DFT results

HSEsol predicts that a Sc substitutional on Al (Sc_Al) in rhombohedral LaAlO₃ (lowest-energy structure taken separately for each charge) (remark: not checked against measurements) has a (+/0) thermodynamic transition level above the valence band edge of 0.07 eV.
RPBE//rev-vdW-DF2 gives HCOOH(ads) → HCOO(ads) + H(ads) on Me-amd-precovered (3.1 nm⁻²) Ru(0001) (1.59 nm² cell, Me-amd: N,N'-dimethylacetamidinate) (remark: the reactant is unbound in this method, so this means little) an activation barrier relative to the adsorbed reactant of 0.56 eV.
rev-vdW-DF2 gives the elementary step Ir(CH₂CHCH₂)₃* → Ir(CH₂CHCH₂)₂(CH₂CCH₂)* + H* on O-covered Ir(111) with 7.4 preadsorbed O atoms per nm² (slab cell with a surface area of 1.61 nm²) (remark: this method missed its lab check on clean surfaces' barriers; the barrier may be far too high, as the path may not begin at the reactant's lowest pose; any barrier to entering the layer is left out) an Ea,app (from the gas-phase reactant) of -0.52 eV.
r2SCAN with HSE06 band edges + a polaron self-interaction correction predicts that an In substitutional on La (In_La) in cubic La₂O₃ (space group Ia3̄, cubic) (Wyckoff 8a site, 6-fold coordinated by O, mean neighbour distance 2.45 Å) (remark: a charge may not be stable; such peaks were too low in GaN) has a PL band maximum ħω_max for radiative capture of a CBM electron in charge state +1 of 3.01 eV.